DFT results

compound  space group  system  functional  remark  result
tetragonal AuPd2Ca5  I4/mcm  (101) surface plane, Ca termination above Ca and Pd  DFT-r2SCAN  -  electron work function 2.66 eV
zinc blende BAs  -  interstitial P diffusion, q = -1  DFT-r2SCAN  this method missed its lab check  three-dimensional diffusion barrier 1.55 eV